TaBiSe4 (space group No. 8), two-dimensional structure, 1 layer; PBE+D3(BJ); workfunction: 5.34 eV
c-elemental silicon (111) surface, 12.6 Å film, hydrogen-capped; DFT (PBE); EA: 3.78 eV
SnBi4Te7 (space group P-3m1), neutral Te-on-Bi antisite (site 2 of 2), 36-atom cell, from the pure elements; PET-MAD-S 1.6 (machine-learned potential) (remark: doubtful: it includes the strain energy of another functional's geometry); E_f: 1.28 eV
Sb4Se3Te3 (space group C2/m), sheet, 2 layers; HSE06@PBE; calculated Eg (direct): 0.606 eV